Formula  Space group  Case  Functional  Theoretical electronic band gap [eV]
Zr2PtNiSi4  Cmc21  +0.75% biaxial strain in the (001) plane  r2SCAN  0.00
InMnOSe  #129  -  HSE06  0.00
CuInSn2O6  #146  -  PBEsol  0.00
LaYRu2CSi2  #8  -  r2SCAN  0.00
Zr3TaGe2  #164  -  HSE12  0.00
InGa2S3  #12  -  rev-vdW-DF2  1.11
FeCo4Pt6Rh  Pmm2  -  HSE06  0.00
TiCoNiAl  #129  -  r2SCAN  0.00
KScS2  #194  -  DD-PBE0  3.16
Hf4Zr4Mo3WIr4  P-43m  +3% biaxial strain in the (001) plane  optB88-vdW  0.00
Sr4Pd8Bi3Sb  #42  +3% biaxial strain in the (010) plane  rev-vdW-DF2  0.00
Sn3Ge2SiN8  #160  -0.5% uniaxial strain along [1-100]  HSE06  2.10